Computed values

Crystal & Symmetry & System & Method & Remark & Isotropic ⁹¹Zr HFCC [MHz] \\
\hline
monoclinic zirconia & P2$_{1}$/c & F$_{\mathrm{O}}$–Y$_{\mathrm{Zr}}$ center, charge -1, spin 1/2, on the O site with 3 Zr at a mean 2.09 Å, about C1 symmetry, nucleus: Zr with 7 O at 2.08 to 2.26 Å, 3.24 Å from the atom with the most spin & DD-PBE0 on HSE06 geometries & hardly checked against measurements for such a metal; much of the isotropic part may be the PAW potential's error; the isotropic part is numerically unsure by about 3 MHz; the orbital term is left out, and may be large; the isotropic part lacks core polarization & 30.1 \\
ordered Hf$_{0.5}$Zr$_{0.5}$O$_{2}$ & Pc & Ga$_{\mathrm{Hf}}$–La$_{\mathrm{Hf}}$ center, polar orthorhombic phase, Hf and Zr in alternate (001) planes, charge -1, spin 1/2, about C1 symmetry, nucleus: Zr with 7 O at 2.05 to 2.24 Å, 2.24 Å from the atom with the most spin & r2SCAN on HSE06 geometries & this charge is never the stable one; the isotropic part is numerically unsure by about 3 MHz; the isotropic part lacks core polarization; in a test radical the isotropic part was over 25% off the all-electron value & 12.1 \\
monoclinic hafnium oxide & P2$_{1}$/c & Si$_{\mathrm{Hf}}$–Zr$_{\mathrm{Hf}}$ center, charge -1, spin 1/2, about C1 symmetry, nucleus: Zr with 7 O at 2.09 to 2.22 Å, part of the defect, 3.33 Å from the atom with the most spin & PBEsol on HSE06 geometries & the isotropic part is numerically unsure by about 3 MHz; the isotropic part lacks core polarization & 3.42 \\
cubic indium oxide & - & Zr$_{\mathrm{In}}$–O$_{\mathrm{i}}$ center, charge 0, spin 1/2, on the In site with 6 O at a mean 2.19 Å, about C1 symmetry, nucleus: Zr with 7 O at 2.01 to 2.23 Å, part of the defect, 2.01 Å from the atom with the most spin & DD-PBE0 on HSE06 geometries & this charge is never the stable one; the isotropic part is numerically unsure by about 3 MHz; the isotropic part lacks core polarization & 11.7 \\
ZrSiO4 & I41/amd & interstitial H next to interstitial H, charge +1, spin 1/2, about C1 symmetry, nucleus: Zr with 8 O at 2.16 to 2.49 Å, with the most spin & r2SCAN on HSE06 geometries & hardly checked against measurements for such a metal; this charge is never the stable one; much of the isotropic part may be the PAW potential's error; the isotropic part is numerically unsure by about 3 MHz; the orbital term is left out, and may be large; the isotropic part lacks core polarization; in a test radical the isotropic part was over 25% off the all-electron value & 167 \\